Computed values

| Crystal | System | Method | Remark | Shortest adsorbate–surface Cl–Ni distance (Cl of the adsorbate, Ni of the surface) [Å] | Shortest adsorbate–surface Mo–Si distance (Mo of the adsorbate, Si of the surface) [Å] | Shortest adsorbate–surface O–Si distance (O of the adsorbate, Si of the surface) [Å] | Precursor Mo height above the top non-hydrogen atom of the undisturbed layer [Å] | net Bader charge on the adsorbed molecule [e] |
|---|---|---|---|---|---|---|---|---|
| NiSi(010) (bare, space group Pnma, shortest axis b) | MoO2Cl2 adsorbed on a full inhibitor layer of (dimethylamino)trimethylsilane (bound by SiMe3(NMe2) → SiC5H14N* + ½ H2; 0.9 per nm²), slab cell with a surface area of 1.13 nm² | r2SCAN+rVV10 | the slab has a lower form | 2.38 | 2.64 | 1.64 | -2.3 | -1.53 |